Computed values

Calculations on an unsupported Ø 0.47 nm nanowire with [100] axial orientation, made of Al₃Hf (I4/mmm) (D022 structure, 4 atoms per repeat, as Al3Hf, in a competing spin state with moments of up to 0.26 μB that sum to 0.42 μB) with DFT (r2SCAN) (remark: magnetic here, unlike the bulk, perhaps spuriously; functionals differ widely on its moments) yield an energy per 4-atom cell relative to the spin state with moments of up to 0.15 μB summing to 0.31 μB of -0.003 eV.